DFT results

r²SCAN predicts that the mixed threading dislocation in InN [P63mc] (Burgers vector 1/3⟨11-23⟩, line along [0001], glide plane (1-100), core structure: 5/7 ring, dipole array with cores 21 Å apart) (remark: not checked against measurements; the cell has little or no gap, so it may not be converged) has a shortest In-N bond length at the dislocation core of 2.09 Å and a max. In-N bond length (dislocation core) of 2.43 Å.